First-principles data

[PW91] CdIn (space group P4/nmm), (1 1 0) surface plane, 8.9 Å thin film: E_surf = 0.45 J m-2
[DFT (LDA)] GaAlO3 (space group R-3), (0001) surface, 4.5 Å film (remark: doubtful: it includes the strain energy of another functional's geometry): E_surf = 1.34 J m-2
[DFT-r2SCAN] ordered Sn0.25Ge0.5Si0.25O2 (space group Pm): average electron effective mass = 0.28 m_e
[DFT-PBEsol] TaN, (10-10) film, about 8 Å thick: length of lattice vector a = 2.896 angstrom, unit cell dimension b = 5.179 angstrom, average distance from each atom to its closest neighbor = 2.077 angstrom, thickness between the outermost atoms = 5.603 angstrom
[DFT-PBEsol] RhNiAl2 (space group P4/mmm), neutral point defect Ni(Al), 32 atoms per supercell: avg. 1NN radial relaxation around the defect (+ outward, − inward) = -0.011 angstrom, maximum displacement of a host atom from its unrelaxed position = 0.087 angstrom
[DFT-PBEsol] ordered BaZr0.5Hf0.5O3 (space group P4/mmm) (remark: doubtful): directional harmonic mean hole mass ⟨1/mh*⟩⁻¹ = 1.210 m_e
[DFT-PBEsol] ordered Cd0.75Mg0.25S0.5Se0.5 (space group Cmm2), neutral point defect Cd(i), 32 atoms per supercell: calculated largest Eg near the Fermi energy = 0.795 eV, calculated energy separation between the highest filled and lowest empty states = 0.739 eV
[DFT-PBEsol] ordered Mg0.125Cd0.125Zn0.75O (space group Cm): average electron effective mass = 0.15 m_e
[DFT-r2SCAN] ScRu, film with its surfaces parallel to the (110) planes, ca. 9 Å thick, outermost scandium exchanged for hafnium (remark: doubtful: the average over energy may be far from the value at the Fermi level itself, and can even change the other way): density of states N(E) averaged over approximately EF ± 0.2 eV = 0.860 states/eV per atom
[DFT-PBEsol] NbSnS2 (space group P6_3/mmc), point defect N(S), 1 of 16 replaced: length of lattice vector a = 3.282 angstrom, cell parameter along the c axis = 17.23 angstrom, average of the 3 shortest interatomic distances from the doping site = 2.128 angstrom, volumetric strain based on volume per atom = -1.353 %
[DFT-r2SCAN] In3Al3As2Sb4 (space group P3m1), neutral point defect Al(In) (site 1 of 3), 48-atom simulation cell, with respect to the elemental phases: ΔEf = -0.10 eV
[PET-MAD-S 1.6 (machine-learned potential)] V3Si4As2 (space group C222): compression modulus = 157 GPa